TiNi2Sn in Fm-3m, at 8 GPa; LDA; density of states within about 0.2 eV of the Fermi level: 0.598 states/eV per atom; mean Fermi velocity: 3.275 10⁵ m/s